Formula & System & Theory & Remark & log₁₀ of the reaction probability per gas-surface collision at 300 °C, without blocking by the layer \\
\hline
surface reaction MoO$_{2}$Br$_{2}$_ads → MoO$_{2}$Br_ads + Br_ads on Mo(321) with 6.3 × 10¹⁴ cm⁻² of preadsorbed Br & cell cross-section 1.11 nm^2 & harmonic transition-state theory on rev-vdW-DF2 & this method missed its lab check on clean surfaces' barriers; the saddle has no imaginary mode on a rigid slab; the layer rearranges into a higher form than its reference, and a lower one may exist; may be too fast, as any rise to the separated fragments isn't counted & 0.0 \\
reaction Ru(MeCp)2* → Ru(cyclo[C(CH2)CHCHCHCH])(MeCp)* + H* on Ru(0001) precovered with 7.5 NH per nm² & cell cross-section 1.59 nm^2 & harmonic transition-state theory on optB88-vdW//rev-vdW-DF2 & the same calculation in rev-vdW-DF2 missed its lab check on clean surfaces' barriers; the layer has a lower arrangement that the search missed; any barrier to entering the layer is left out; may be too fast, as any rise to the separated fragments isn't counted & -4.8 \\